DFT results

With r²SCAN+D3(BJ), we obtain for ordered Al0.3In0.1Ga0.6P [P1] (remark: doubtful: it includes the strain energy of another functional's geometry) an E_mix (ref. In2Ga3P5 and Al2Ga3P5, both Imm2) of 0.284 meV/atom.

Calculations on ordered Al0.1In0.3Ga0.6P [P1] with r²SCAN+D3(BJ) (remark: doubtful: it includes the strain energy of another functional's geometry) yield an E_mix (ref. In2Ga3P5 and Al2Ga3P5, both Imm2) of 0.275 meV/atom.